First-principles data

gaseous Ru(CO)2(N2), name: dicarbonyl(dinitrogen)ruthenium
functional: PBE0-D3(BJ)//ωB97X-D3(BJ)
remark: not checked against measurements
vertical ionization potential: 7.38 eV
adiabatic ionisation potential (AIP): 7.30 eV
EA (vertical): 1.30 eV
EA (adiabatic): 1.58 eV
first VDE of the corresponding monoanion: 1.82 eV

gas-phase dissociative ionization e⁻ + Htfac → CF3C(OH)CHC(O)CH2 + H⁺ + 2 e⁻, parent molecule: trifluoroacetylacetone (enol)
functional: B2GP-PLYP-D3(BJ)//ωB97X-D3(BJ)
remark: this method's mean absolute error is over its lab check's limit
0 K thermochemical threshold energy: 17.59 eV

amorphous indium gallium zinc oxide with an atomic ratio of In:Ga:Zn = 2:1:1, Ga atom (bonded to 4 O; 2.96 Å from the defect) at interstitial H (charge -1; as a hydroxyl; nearest metals In at 2.5 Å, In at 2.7 Å, Zn at 2.7 Å, In at 2.8 Å and Ga at 3.0 Å)
functional: LAK on r²SCAN geometries
remark: such values missed their lab check; a learned potential made the glass; metals trap two of the electrons, and in HSE06 such forms are almost never as stable as charge +1; includes a lasting rearrangement of the glass
nuclear quadrupole coupling constant C_Q of ⁷¹Ga: -12.6 MHz

hexagonal Pt9Cu3B5 [P-62m, no. 189], r²SCAN geometry
functional: PBEsol
⟨vF⟩: 4.61 ×10⁵ m/s

substitutional Cl at the O site in a-InGaZnO with In:Ga:Zn = 2:1:2, on a fourfold O site with Zn (2.03, 2.08 Å) and In (2.11, 2.25 Å) neighbors in the pristine host, Fermi energy at the conduction band edge, with respect to ½Cl2 and ½O2
functional: HSE06
remark: a learned potential made the glass; not checked against measurements; one site in one model; includes a lasting rearrangement of the glass
E^f (q = +1): 0.29 eV
E^f (q = -1): 2.00 eV

hydrogen-passivated germanium (111) surface, reaction SiHCl3(g) + H* → SiHCl2* + HCl(g) (exchange with a surface group; the two bonds swap partners) at a surface Ge atom, A = 1.25 nm² per surface cell
functional: ωB97M-V//r²SCAN+rVV10 with a CCSD(T) cluster correction
remark: not checked against measurements
binding energy before reaction (negative if bound): -0.31 eV
E(separated products) − E(separated reactants): 0.37 eV
product-complex energy relative to the separated reactants (products adsorbed, not yet desorbed): 0.16 eV
energy of desorption of the gaseous product: 0.21 eV

cubic BAs [F-43m], Cu on B's site, charge -2, no free-carrier scattering, 1e20 defects/cm³
functional: r²SCAN + T-matrix and Boltzmann transport
remark: this method missed its lab check on dopants that give free carriers
lattice thermal conductivity κL at room temperature in the mass-only approximation for defect scattering: 274 W m⁻¹ K⁻¹
κL (300 K, defect IFC perturbation only): 199 W m⁻¹ K⁻¹

GaAs (F-43m) at a substitutional Zn doping level of 3.4×10²⁰ cm⁻³ (Ga-site dopant fraction x = 1.56%), periodic dopants in charge state q = 0, undoped lattice parameters from r2SCAN
functional: r2SCAN
remark: the same calculation in HSE06 missed its lab check
change in conductivity effective mass on including SOC (pristine host, rigid-band model, same hole density): 23 %

HNMe2 adsorbed on β-Si3N4(0001) with 6.0 F and 6.0 NH per nm², coverage 0.67 per nm², intact
functional: r²SCAN+rVV10
shortest N-H···N hydrogen bond length, from surface H to acceptor N: 1.96 Å

bare W(100), one impact of a neutral 25 eV He atom, incident along the normal, on a line that passes 1.87 Å from W at the top and 1.94 Å from W at the top, slab at 0 K, depths below the host's highest atom, negative above it
functional: r²SCAN molecular dynamics
remark: one trajectory, not a mean
instantaneous slab kinetic energy (t = 11.9 fs): 0.56 eV
instantaneous slab kinetic energy (t = 13.7 fs): 1.56 eV
instantaneous slab kinetic energy (t = 18.3 fs): 1.98 eV
instantaneous slab kinetic energy (t = 20.4 fs): 1.97 eV
instantaneous slab kinetic energy (t = 22.4 fs): 1.90 eV
instantaneous slab kinetic energy (t = 26.3 fs): 1.74 eV

one added water molecule (whole or as two hydroxyls) in amorphous In-Zn oxide (In:Zn = 1:5), at a site beside a void where it rests at charge 0 as two hydroxyls, with O bonded to Zn at 1.98 Å, Zn at 2.01 Å, In at 2.25 Å, and O bonded to Zn at 1.98 Å, In at 2.24 Å, Fermi level at the conduction band minimum, against water vapour
functional: HISS
remark: a learned potential made the glass; not checked against measurements, and a related check on crystals missed; without dispersion; one site in one model
E^f (q = 0): -2.05 eV

dried amorphous SiO2 surface exposing strained Si sites (free OH density 1.4 nm⁻²), MoOCl4 adsorbed, A = 1.45 nm² per cell
functional: r²SCAN+rVV10
remark: one patch of a glass that a learned potential made; the slab has a lower form
nearest-neighbor distance from the molecule's Cl to surface Si: 2.23 Å
nearest-neighbor distance from the molecule's Mo to surface O: 2.24 Å
nearest-neighbor distance from the molecule's Cl to surface H: 2.40 Å
largest relative Mo–Cl bond length change (elongation) in the adsorbed molecule: 10 %
net charge of the adsorbed molecule by Bader charge analysis: -0.04 e